Computed values

Sc₂SnSiO₇ in Cm | r2SCAN (remark: doubtful) | hole mass (harmonic mean over directions) 2.238 m_e
TiPb₂O₆ in P3̄1m | PBEsol | hole mass (harmonic mean over directions) 0.657 m_e | shear modulus (Hill average) 76.88 GPa | Young's modulus (Hill average) 200.2 GPa | elastic constant C11 286.0 GPa | elastic constant C12 149.2 GPa
BaAlGaPo₄ in I222 | r2SCAN | hole mass (harmonic mean over directions) 0.241 m_e | highest zone-centre vibration of the computed cell 288.8 cm⁻¹ | energy of mixing from BaAl2Po4 and BaGa2Po4 in the I422 structure 1.551 meV/atom
Li₃SbS₃Te in R3m | PBEsol | hole mass (harmonic mean over directions) 1.470 m_e | shear modulus (Hill average) 4.70 GPa | Young's modulus (Hill average) 11.90 GPa | elastic constant C11 15.43 GPa | elastic constant C12 4.51 GPa
barium pyrovanadate (Ba₂V₂O₇) in C2/m | vdW-DF-C09 | hole mass (harmonic mean over directions) 2.485 m_e
TlGeGaF₆ in P3 | PBEsol (remark: doubtful) | hole mass (harmonic mean over directions) 4.757 m_e
PbGeSi₂O₈ in Immm | PBEsol | hole mass (harmonic mean over directions) 1.409 m_e | shear modulus (Hill average) 109.7 GPa | Young's modulus (Hill average) 283.1 GPa | Poisson's ratio (Hill average) 0.290 | longitudinal speed of sound in a polycrystal 7.500 km/s
Ba₃HfTi₂O₉ in P3̄m1 | PBEsol (remark: doubtful) | hole mass (harmonic mean over directions) 1.186 m_e